DFT (PBEsol) gives V_Si-mediated Sb_Si diffusion in Si (path: the lowest for long-range travel, charge -1) (remark: a rival form or path lies close; the same calculation in r2SCAN missed its lab check) a ΔVm (> 0 if the migration barrier rises under compression) of -6.5 Å^3, a strain derivative of the migration barrier for biaxial strain in the (001) plane (tensile positive), minimum over orientations of -93 meV/%, a rate of change of the diffusion barrier with equibiaxial tensile strain in the (001) plane, highest value over orientations of 115 meV/%, a minimum strain derivative of the migration barrier over orientations, uniaxial stress along [110] (tensile strain positive) of -43 meV/% and a largest (most positive) strain coefficient of the migration energy among orientations, under uniaxial tension along [110] of 59 meV/%. LAK on r2SCAN geometries predicts that an O atom (neighbours Ga at 1.88 Å (which has 5 O), In at 2.13 Å (4 O), In at 2.15 Å (7 O); 3.18 Å from the defect) at interstitial H (charge -1; as H on metal; nearest metals In at 1.8 Å, In at 2.0 Å, Ga at 3.3 Å, Ga at 3.4 Å and Ga at 3.5 Å) in amorphous In-Ga oxide (In:Ga = 3:1) (remark: such values missed their lab check; a learned potential made the glass; usually not the lowest form at this charge; includes a lasting rearrangement of the glass) has a ¹⁷O quadrupolar coupling constant C_Q of 4.67 MHz and an asymmetry ηQ of the quadrupole coupling tensor of 0.27. PBEsol on r2SCAN geometries predicts that Cd on B's site at the intrinsic stacking fault on (111) in BN (space group F-43m) (charge -1) (remark: not checked against measurements) has a dopant segregation energy at the site closest to the fault plane, taken from the side of the polar fault with the lower dopant energy, negative values meaning segregation is favored of -0.495 eV. harmonic transition-state theory on r2SCAN+rVV10//rev-vdW-DF2 gives the reaction Ir(MeCp)(chd)* → Ir(cyclo[C(CH2)CHCHCHCH])(chd)* + H* on Ir(111) precovered with 3.7 NH per nm² (1.61 nm² cell, chd: 1,3-cyclohexadiene) (remark: the same calculation in rev-vdW-DF2 missed its lab check on clean surfaces' barriers; the search may have missed a lower arrangement of the layer; may be too fast, as any rise to the separated fragments isn't counted) a log10 kf(200 °C) in s⁻¹ of 3.0, a log10 kf(300 °C) in s⁻¹ of 4.7 and a log10 kf(400 °C) in s⁻¹ of 5.9. LAK on r2SCAN geometries gives an O atom (bonded to 2 In and 1 Ga; 3.00 Å from the defect) at an O vacancy holding one H (charge -1; as H on metal; the missing O was bonded to 3 In; nearest metals In at 1.8 Å, In at 1.9 Å, In at 2.1 Å, Ga at 3.5 Å and In at 3.7 Å) in amorphous indium gallium zinc oxide with an atomic ratio of In:Ga:Zn = 3:1:1 (remark: such values missed their lab check; a learned potential made the glass; it may ionize in a larger cell; metals trap two of the electrons, and in HSE06 such forms are almost never as stable as charge +1) a ¹⁷O quadrupolar coupling constant C_Q of 5.00 MHz. transition-state theory on r2SCAN+rVV10 predicts that bis(tert-butylimido)bis(dimethylamido)molybdenum adsorbed on a full inhibitor layer of acetylacetone (enol) (bound by Hacac → C5H7O2* + ½ H2; 3.4 per nm²) on bare TiN(100) (1.78 nm² cell) (remark: not checked against measurements; its electronic state is in doubt; with estimated vibrations) has a molecular desorption activation energy from the local Arrhenius slope at 250 °C of 0.70 eV, a log10(A_des / s⁻¹) for molecular desorption at 250 °C of 19.7, a log10(k_des/s⁻¹) for molecular desorption at 150 °C of 11.4 and a log10(k_des/s⁻¹) for molecular desorption at 250 °C of 13.0. r2SCAN+rVV10 on rescaled rev-vdW-DF2 geometries gives Ru in place of one Ni atom in the top plane of the ferromagnetic Ni(111) surface (remark: the same calculation in rev-vdW-DF2 missed its lab check on pure metals) an E_f(Ru_Ni) vs. solid Ru and FM bulk Ni of 0.52 eV and a segregation energy relative to the equivalent site 4.0 Å below the surface (negative if this site is favored) of 0.05 eV. PBEsol ΔSCF on r2SCAN+rVV10 geometries gives a surface Hf atom (bonded to 5 O, and to O of the adsorbate; 3.1 Å below the adsorbate-free surface's top heavy atom) beside reacted CO2 (turned into CHO3 (with OH from the slab, on Hf)) on amorphous HfO2 with 6.7 OH groups/nm² (coverage 0.84 per nm²) (remark: its lab check passed, but had no case like this; one small patch, and a learned potential made the glass; other products may be lower; less sure for a transition metal in a compound) a XPS chemical shift of Hf 4f7/2 from the substrate component of 0.44 eV. r2SCAN-D4//ωB97X-D3(BJ) gives the reactant complex of the gas-phase reaction WCl5 + B(OH)(OSiH3)2 → W(OB(OSiH3)2)Cl4 + HCl (doublet; second reactant: a molecular model of boron's hydroxyl; surface modeled: silica) (remark: not checked against measurements; strong spin-orbit coupling is left out) an enthalpy relative to the separated reactants at 298 K of -54.0 kJ/mol. HSE06+rVV10 on r2SCAN+rVV10 geometries gives single molybdenum adatom on suspended monolayer GaS without defects (remark: the same calculation in r2SCAN+rVV10 missed its lab check; the top is a crossing of two electronic states; the highest hop lies on one face, not in the crossing) a saddle-point energy for permeation relative to the free atom of -0.26 eV. r2SCAN+rVV10 gives the reaction OH* + EtOH → OEt* + H2O (EtOH = ethanol) on amorphous SiO2 with 4.1 OH/nm² (1.45 nm² cell) (remark: one patch of a glass that a learned potential made; the saddle covers only part of the step; the slab has a lower form) a TS imaginary frequency (lower bound) of 1015 cm^-1 and a zero-point energy of the transition state less that of the separated reactants of -0.09 eV. r2SCAN on HSE06 geometries gives a vacancy of As next to interstitial H in zinc-blende GaAs (space group F-43m) (charge -1, spin 1/2, about C1 symmetry, nucleus: Ga with 3 As at 2.48 to 2.50 Å and 1 H at 2.56 Å, with the most spin) (remark: this charge is never the stable one) a N↑ − N↓ in the atom's Voronoi cell of 0.349 electrons. HSE06 hybrid DFT gives a Ru_Hf center in zircon-type HfO4Si (with the pure elements as reservoirs) (remark: a hybrid suits this metal reservoir poorly; not checked against measurements) an energy of defect formation with the Fermi level at the gap centre of 10.05 eV, a thermodynamically stable charge state at EF = E_VBM + Eg/2 of -1 e, an energy of formation for net charge +2 with the electron chemical potential at the VBM of 9.00 eV, an energy of formation for net charge +1 with the electron chemical potential at the VBM of 9.39 eV, an energy of formation for net charge 0 with the electron chemical potential at the VBM of 10.78 eV and an energy of formation for net charge -1 with the electron chemical potential at the VBM of 13.66 eV. r2SCAN+rVV10 gives monoclinic (P21/c) Hf0.25Zr0.75O2 with Ge on 3.12% of the cation sites (stress-free, one quasi-random Zr24Hf7GeO64 cell) (remark: not checked against measurements) a Hill bulk modulus, BH of 183 GPa and an isotropic aggregate shear modulus, (GV + GR)/2 of 90 GPa. r2SCAN + transition-state theory with r2SCAN vibrations predicts that Al3Ni5 (space group Cmmm) (0.2 at.% excess Al, with the a axis shorter than b) (remark: this method missed its lab check on diffusion in compounds; a lower path may exist) has an activation energy for net-transport (not tracer) diffusion of Ni along the b axis at 300 °C of 2.34 eV, a log10 D_Ni (cm²/s) at 100 °C, ∥ b, net transport, not tracer of -34.0, a log10 D_Ni (cm²/s) at 300 °C, ∥ b, net transport, not tracer of -22.9, a log10 D_Ni (cm²/s) at 400 °C, ∥ b, net transport, not tracer of -19.9, a pre-exponential factor of the net-transport (non-tracer) diffusion coefficient of Ni along the b axis of 0.005 cm²/s and an activation volume of the non-tracer, net-transport diffusivity of Ni in the [010] direction of 0.76 atomic volumes. r2SCAN+rVV10 predicts that the clean Al(100) surface after uptake of 9.4 Cl atoms/nm² (1.27 nm² cell) (remark: a rebuilt layer, which a real surface needn't reach) has a d(Cl-Al), mean for added Cl bonded to 1 Al of 2.088 angstrom.